At the HSE06 level, RaGdAgTe$_3$ (Cmcm) shows a calculated least direct gap of 1.72 eV and a calculated band gap with spin-orbit coupling of 1.16 eV. At the r²SCAN level, Sr$_2$Ir$_2$Zn$_3$Ga (Cm) shows a shear modulus of 25.4 GPa, a Young's modulus of 66.2 GPa, a Poisson ratio of 0.31, a density of 8.06 g/cm³, a hydrostatic bulk modulus of 55.2 GPa and a universal anisotropy index of 0.73. At the r²SCAN level, RhVO4 (Cmmm) shows an interband ε2 (0.5 eV) of 9.4, an interband ε2 (0.75 eV) of 8.0, an interband ε2 (1 eV) of 11, an interband ε2 (1.25 eV) of 9.2, an interband ε2 (1.5 eV) of 11 and an interband ε2 (2 eV) of 12. At the r²SCAN level, Nb$_3$Ru$_3$Ir$_2$ (Pmmm) shows an elastic constant (C11) of 424 GPa, an elastic constant (C12) of 243 GPa, an elastic constant (C13) of 195 GPa, an elastic constant (C22) of 382 GPa, an elastic constant (C23) of 209 GPa and an elastic constant (C33) of 391 GPa.